Calculated properties

formula, symmetry, system, functional, remark, result
monoclinic zirconium(IV) oxide, P21/c, "S replacing O, O site, CN = 3 (Zr), d_avg = 2.09 Å, M = 1 μB (q = +3), 0 μB (q = +2), metastable at q = +2", DD-r2SCAN, "it has rearranged away from the named sites; one charge is never the lowest (negative U); the host also self-traps holes; such barriers missed their lab check, and real ones can be far lower", classical hole capture barrier at charge +2 from the configuration coordinate diagram 0.04 eV; Marcus activation energy for hole capture by the defect in charge state +2 0.02 eV
alpha-quartz SiO2, P3221, "interstitial Ag, net spin 1 μB at charge 0 and 0 μB at charge -1, in a metastable form at charge -1", r2SCAN, "one charge is never the lowest (negative U); such barriers missed their lab check, and real ones can be far lower", "height of the crossing point above the initial-state minimum in the configuration coordinate diagram, electron capture at q = 0 0.03 eV; Marcus activation energy for electron capture by the defect in charge state 0 0.02 eV"
monoclinic hafnium(IV) oxide, -, "Au replacing Hf, total magnetic moment 0 μB for q = +1 and 1 μB for q = 0, metastable configuration at q = 0", HISS, "one charge is never the lowest (negative U); the host also self-traps holes; such barriers missed their lab check, and real ones can be far lower", classical hole capture barrier at charge 0 from the configuration coordinate diagram 0.11 eV; Marcus activation energy for hole capture by the defect in charge state 0 0.08 eV
4H-carborundum, -, "Rh at an interstitial site, total magnetic moment 2 μB for q = +1 and 1 μB for q = 0, metastable configuration at q = +1", HISS, "from an extrapolated curve; such barriers missed their lab check, and real ones can be far lower", classical hole capture barrier at charge 0 from the configuration coordinate diagram 0.46 eV
beta-trisilicon tetranitride, -, "Mn replacing Si, spin magnetic moments of 4 and 5 μB in charge states -1 and -2, respectively", HISS, "from an extrapolated curve; such barriers missed their lab check, and real ones can be far lower", classical hole capture barrier at charge -2 from the configuration coordinate diagram 1.72 eV
indium gallium zinc oxide (InGaZnO4), P2/m, "Zn–H defect pair (Zn_Ga–H_i), ordered-cation model, N↑ − N↓ equivalent to 1 μB at q = +1 and 0 μB at q = 0", DD-r2SCAN, "such barriers missed their lab check, and real ones can be far lower", "height of the crossing point above the initial-state minimum in the configuration coordinate diagram, electron capture at q = +1 0.81 eV"
bixbyite In2O3, Ia-3, "vacancy of O next to interstitial H, net spin 1 μB at charge +2 and 0 μB at charge +1, in a metastable form at charge +2", DD-r2SCAN, "one charge is never the lowest (negative U); the pair isn't bound at some charges; one vibration describes it poorly; the host also self-traps holes; such barriers missed their lab check, and real ones can be far lower", classical hole capture barrier at charge +1 from the configuration coordinate diagram 0.10 eV
β-Ga2O3, C2/m, "C on O's site, on the O site with 3 Ga neighbours at a mean 1.87 Å, net spin 1 μB at charge +5 and 0 μB at charge +4", HSE06, "it has rearranged away from the named sites; the same atoms are lower as another defect; an unsure charge correction; one vibration describes it poorly; the host also self-traps holes; such barriers missed their lab check, and real ones can be far lower", classical hole capture barrier at charge +4 from the configuration coordinate diagram 0.19 eV; Marcus activation energy for hole capture by the defect in charge state +4 0.22 eV